Calculated properties

With r2SCAN, we obtain for Ti2Ru3Sb (P-3m1) a heat of formation of -0.6 eV/atom.

With r2SCAN, we obtain for ThLaB4C2 (Pbam) a modulus of elasticity in shear of 117 GPa and an E-modulus of 287 GPa.

Calculations on a (2 1 1) slab of Ti4Fe3CaO12 (Im-3) with r2SCAN (remark: perhaps lowered by a distortion) yield a surface energy γ of 1.1 J m-2.

With r2SCAN, we obtain for MgIn2O4 (P4122) an average volume per atom of 12 Å^3/atom.